Formula	Case	Method	Remark	Result
bare (110) face of tungsten	reaction Y(MeCp)3 → C18H20Y* + H* (by C-H scission; Y(MeCp)3 = tris(methylcyclopentadienyl)yttrium), 1.13 nm² of surface per supercell	r2SCAN+rVV10	this method missed its lab check on barriers; crowded by its periodic images	apparent barrier (transition state vs. separated reactants) -3.78 eV
bare (0001) face of ruthenium	reaction [C2H5S]* + Hf(NMe2)4 → NMe2* + [C2H5S]Hf(NMe2)3 (Hf(NMe2)4 = tetrakis(dimethylamido)hafnium) at a full inhibitor layer of diethyl disulfide (bound by Et2S2 → 2 C2H5S*; 2.5 per nm²), less one molecule per cell,, 1.57 nm² supercell, gas pressure 10 Pa	transition-state theory on optB88-vdW//r2SCAN+rVV10	not checked against measurements; an unconfirmed saddle; the separated products may be too high; with estimated vibrations	log10 of net reaction events per site per second at 150 °C, disregarding competing reactions -11.7; log10 of net reaction events per site per second at 250 °C, disregarding competing reactions -8.9; log10 of net reaction events per site per second at 350 °C, disregarding competing reactions -7.0